CdAg4Ge2S7 (Cc), Pd atom occupying an Ag lattice site (Pd_{Ag}) (site 4 of 4), 1 in 8; r²SCAN+rVV10; total spin magnetic moment of the cell 1 μB; max. atomic spin moment ms 0.491 μB
K4Cu2SbBi (Amm2), Si atom occupying a Sb lattice site (Si_{Sb}), 1 in 4; r²SCAN+rVV10; total spin magnetic moment of the cell 1 μB; max. atomic spin moment ms 0.121 μB
LiScTi2O6 (Pmc21), Mg substituting for Li, 1 in 4; r²SCAN+rVV10; total spin magnetic moment of the cell 1 μB; max. atomic spin moment ms 0.137 μB
V2MnBaLi2O8 (P-3), neutral vanadium on the Li site, 42-atom cell; PBEsol; total spin magnetic moment of the cell 19 μB; max. atomic spin moment ms 4.018 μB
ordered HgS0.2Se0.2Te0.6 (Cm), Cl atom occupying a Te lattice site (Cl_{Te}) (site 3 of 3), 1 in 9; PBEsol (remark: doubtful: the moment doesn't fit the electron count, so bands are partly filled on this k-mesh); total spin magnetic moment of the cell 0.507 μB; max. atomic spin moment ms 0.041 μB
SrAl4O7 (C2/c), Te substituting for Al (site 1 of 2), 1 in 8; r2SCAN; total spin magnetic moment of the cell 1 μB
I (C2), Te substituting for I (site 3 of 4), 1 in 24; rVV10; total spin magnetic moment of the cell 1 μB; max. atomic spin moment ms 0.385 μB
rock-salt TiN, Cr atom occupying a Ti lattice site (Cr_{Ti}), 1 in 16; r2SCAN (remark: doubtful); total spin magnetic moment of the cell 2.818 μB
Mg5CuO6 (C2/m), Au substituting for Cu, 1 in 4; HISS (remark: doubtful: a missing or small moment may come from starting with too little spin, or none); total spin magnetic moment of the cell 2 μB
ordered In0.2Al0.8As0.4Sb0.6 (R3m), S atom occupying an As lattice site (S_{As}) (site 1 of 2), 12.5% S; PBEsol (remark: doubtful: the moment doesn't fit the electron count, so bands are partly filled on this k-mesh); total spin magnetic moment of the cell 0.544 μB; max. atomic spin moment ms 0.044 μB
Cu2HgBr3I (P1), Te substituting for I, 1 in 5; WC (remark: doubtful: the moment doesn't fit the electron count, so bands are partly filled on this k-mesh); total spin magnetic moment of the cell 0.758 μB; max. atomic spin moment ms 0.241 μB
CoCr2 (I4/mmm), Mn atom occupying a Co lattice site (Mn_{Co}), 1 in 9; PBEsol (remark: doubtful); total spin magnetic moment of the cell 1.476 μB
α-CaF2, Ru atom occupying a Ca lattice site (Ru_{Ca}), 1 in 8; PBEsol; total spin magnetic moment of the cell 4 μB; max. atomic spin moment ms 3.207 μB
rock-salt PbTe (Fm-3m), Hf substituting for Pb, 1 in 16; PBEsol (remark: doubtful: the moment doesn't fit the electron count, so bands are partly filled on this k-mesh); total spin magnetic moment of the cell 0.750 μB; max. atomic spin moment ms 0.110 μB
YI3, neutral Y vacancy in a sheet, 32-atom cell; PBEsol (remark: doubtful); total spin magnetic moment of the cell 0.397 μB; max. atomic spin moment ms 0.083 μB
ordered In0.25Ga0.75Se0.875S0.125 (P3m1), As atom occupying a Se lattice site (As_{Se}) (site 3 of 7), 1 in 21; HSE06+D3(BJ) (remark: doubtful); total spin magnetic moment of the cell 1 μB
thortveitite-type Sc2Si2O7, Bi atom occupying a Si lattice site (Bi_{Si}), 1 in 8; PBEsol; total spin magnetic moment of the cell 1 μB; max. atomic spin moment ms 0.309 μB
ZnY6GeN8 (P-42m), neutral Zn on the Y site (Zn_{Y}) (site 3 of 3), 32-atom cell; r²SCAN+D3(BJ)-ATM; total spin magnetic moment of the cell 1 μB; max. atomic spin moment ms 0.190 μB
V3Ba2O9 (P21), Ti atom occupying a vanadium lattice site (Ti_{V}) (site 3 of 3), 1 in 6; PBEsol; total spin magnetic moment of the cell 1 μB; max. atomic spin moment ms 0.717 μB
wurtzite ZnTe, Nb atom occupying a Zn lattice site (Nb_{Zn}), 1 in 18; TASK; total spin magnetic moment of the cell 3 μB; max. atomic spin moment ms 2.006 μB
ordered In0.5Al0.5P0.25As0.75 (P-4m2), Si atom occupying a P lattice site (Si_{P}), 1 in 4; PBEsol (remark: doubtful); total spin magnetic moment of the cell 0.244 μB; max. atomic spin moment ms 0.051 μB
chalcopyrite AlAgS2, Sc atom occupying an Ag lattice site (Sc_{Ag}), 1 in 8; PBEsol (remark: doubtful: the moment doesn't fit the electron count, so bands are partly filled on this k-mesh); total spin magnetic moment of the cell 1.704 μB; max. atomic spin moment ms 0.651 μB
Zn5CdS4Te2 (P3m1), Bi atom occupying a Te lattice site (Bi_{Te}) (site 1 of 2), 1 in 8; PBEsol (remark: doubtful: the moment doesn't fit the electron count, so bands are partly filled on this k-mesh); total spin magnetic moment of the cell 0.683 μB; max. atomic spin moment ms 0.137 μB
ordered In0.5Ga0.5MnO3 (R3), neutral In on the Mn site (In_{Mn}) (site 1 of 2), 40-atom cell; r²SCAN+rVV10; total spin magnetic moment of the cell 28 μB; max. atomic spin moment ms 4.059 μB
CdS (R3m), Bi atom occupying a S lattice site (Bi_{S}) (site 3 of 3), 1 in 12; HSE06 (remark: doubtful); total spin magnetic moment of the cell 1 μB
beta-GaSe, Fe atom occupying a Ga lattice site (Fe_{Ga}), 1 in 16; rev-vdW-DF2 (remark: doubtful: the moment doesn't fit the electron count, so bands are partly filled on this k-mesh); total spin magnetic moment of the cell 3.465 μB; max. atomic spin moment ms 3.004 μB
double perovskite Ca3TeO6, P atom occupying an O lattice site (P_{O}) (site 2 of 3), 1 in 24; r²SCAN+D4; total spin magnetic moment of the cell 1 μB; max. atomic spin moment ms 0.452 μB
high-pressure clinoenstatite (MgSiO3) (C2/c), C substituting for O (4-fold site), 1 in 24; LDA; total spin magnetic moment of the cell 2 μB; max. atomic spin moment ms 1.495 μB
VHfF6 (Fm-3m), Ti atom occupying a vanadium lattice site (Ti_{V}), 1 in 4; SOGGA; total spin magnetic moment of the cell 8.97 μB; max. atomic spin moment ms 2.628 μB
orthorhombic CaHfO3 (Pnma), neutral Ca-on-Hf antisite, 40-atom cell; r²SCAN+D3(BJ)-ATM; total spin magnetic moment of the cell 2 μB; max. atomic spin moment ms 0.251 μB
ZnKB3O6 (P-1), Bi atom occupying a Zn lattice site (Bi_{Zn}), 1 in 4; r²SCAN+D4; total spin magnetic moment of the cell 1 μB
Ba2ZrTiO6 (P4mm), Nb substituting for Zr, 1 in 4; PBEsol (remark: doubtful); total spin magnetic moment of the cell 0.259 μB; max. atomic spin moment ms 0.030 μB